Simulation summary

Calculations on mobile holes (h⁺) in lithium oxide (Li2O2) (No. 187) with HSE06 + SOC yield a (PF/τ)_max (300 K) of 14 ×10¹⁰ W/(m K² s), a (PF/τ)_max (600 K) of 39 ×10¹⁰ W/(m K² s) and a (PF/τ)_max (900 K) of 61 ×10¹⁰ W/(m K² s).
Calculations on La2CuS4 (P21/c) (at 300 K) with DFT (r2SCAN) yield a lattice thermal conductivity (κl) along [100] of 0.52 W m-1 K-1, a b-direction phonon thermal conductivity kph of 0.64 W m-1 K-1 and a c-axis lattice thermal conductivity of 0.56 W m-1 K-1.
With DFT (r2SCAN), we obtain for Ti6CN2 (No. 136) a plasma frequency along the a axis of 3.1 eV and a c-axis plasma frequency of 4.0 eV.
With DFT (r2SCAN), we obtain for Cs3AsO4 (No. 62) a frequency of the most intense IR-active phonon of 778 cm^-1, an intensity of the strongest IR band of 586 km/mol, a total infrared intensity of 2930 km/mol and a highest infrared-active longitudinal optical mode frequency of 816 cm^-1.
Calculations on Ca2TeF2 (No. 139) (at 300 K) with DFT (r2SCAN) yield an ω at 50% κph accumulation (100 nm grains) of 91 cm^-1 and an ω at 90% κph accumulation (100 nm grains) of 278 cm^-1.
Calculations on mobile holes (h⁺) in MgCdGe2P4 (No. 82) with r2SCAN + SOC yield a Seebeck coefficient at 900 K and a carrier concentration of 1e+18 cm⁻³ of 709 μV K⁻¹, a Seebeck coefficient at 900 K and a carrier concentration of 1e+19 cm⁻³ of 511 μV K⁻¹, a Seebeck coefficient at 900 K and a carrier concentration of 1e+20 cm⁻³ of 319 μV K⁻¹ and a Seebeck coefficient at 900 K and a carrier concentration of 1e+21 cm⁻³ of 152 μV K⁻¹.
Calculations on cesium lithium niobium sulfide (Cs2LiNbS4) (No. 2) with hybrid DFT (HSE06) yield an optical dielectric constant of 3.72, a refractive index n of 1.93, a birefringence Δn of 0.044, a reflectance in the transparent region below the gap of 0.101 and a clamped-ion polarisability of 27.6 Å³ per formula unit.
With DFT (r2SCAN), we obtain for Cs2HfGe3O9 (No. 176) a minimum germanium–oxygen bond distance d_min of 1.72 Å, a minimum hafnium–oxygen bond distance d_min of 2.08 Å and a minimum cesium–oxygen bond distance d_min of 3.14 Å.